Calculated properties

Calculations on B trapped at a vacancy of P in MoP (space group P-6m2) (B next to 6 Mo, including the vacancy's formation, B taken from α-rhombohedral B, removed P referred to the pure element) with DFT-r2SCAN (remark: not checked against measurements) yield a solution energy (without zero-point energy) of 1.25 eV.
Calculations on interstitial V in Ti3SiC2 (space group P63/mmc) with optB86b-vdW on r2SCAN geometries (remark: not checked against measurements) yield a solution energy (against bulk V) of 2.12 eV.
With PBEsol on r2SCAN geometries, we obtain for a Be interstitial in trimolybdenum silicide (space group Pm-3n) (remark: not checked against measurements) a solution energy (against bulk Be) of 4.51 eV.
With optB86b-vdW on r2SCAN geometries, we obtain for Ir on Nb's site in Nb2N (space group P-31m) (rich limits set by the pure elements or spontaneous vacancies, ignoring other compounds) (remark: not checked against measurements) a solution energy (Nb-rich, Ir from bulk Ir) of 2.64 eV and a solution energy (N-rich, Ir from bulk Ir) of 1.07 eV.
Calculations on Al on Ir's site in IrSi (space group Pnma) with optB86b-vdW on r2SCAN geometries (remark: not checked against measurements) yield a solution energy (against bulk Al and bulk Ir) of 0.27 eV.
With DFT-r2SCAN, we obtain for Mn replacing Zr in zirconium disilicide (space group Cmcm) (chemical-potential range limited by precipitation of the pure elements or by vacancies forming spontaneously, without other compounds as competing phases) (remark: not checked against measurements) a solution energy (Zr-rich, Mn from bulk Mn) of 2.28 eV and a solution energy (Si-rich, Mn from bulk Mn) of 0.69 eV.
Calculations on Mn replacing Os in AlOs (space group Pm-3m) (chemical-potential range limited by precipitation of the pure elements or by vacancies forming spontaneously, without other compounds as competing phases) with PBEsol on r2SCAN geometries (remark: not checked against measurements) yield a solution energy (Os-rich, Mn from bulk Mn) of 0.16 eV and a solution energy (Al-rich, Mn from bulk Mn) of -0.55 eV.
With RPBE on r2SCAN geometries, we obtain for Ru replacing Ta in tantalum nitride (space group P-62m) (lowest-energy inequivalent site, rich limits bounded by the elemental phases or spontaneous vacancy formation, competing compounds not considered) (remark: not checked against measurements; may not be converged with the cell's size) a solution energy (Ta-rich, Ru from bulk Ru) of 3.06 eV and a solution energy (N-rich, Ru from bulk Ru) of 1.09 eV.
Calculations on Ta replacing Nb in niobium nitride (space group P-6m2) (chemical-potential range limited by precipitation of the pure elements or by vacancies forming spontaneously, without other compounds as competing phases) with DFT-r2SCAN (remark: not checked against measurements) yield a solution energy (Nb-rich, Ta from bulk Ta) of -0.02 eV and a solution energy (N-rich, Ta from bulk Ta) of -2.67 eV.
With DFT-r2SCAN, we obtain for Os replacing Si in dinickel silicide (space group Pnma) (chemical-potential range limited by precipitation of the pure elements or by vacancies forming spontaneously, without other compounds as competing phases) (remark: not checked against measurements) a solution energy (Ni-rich, Os from bulk Os) of 1.98 eV and a solution energy (Si-rich, Os from bulk Os) of 3.56 eV.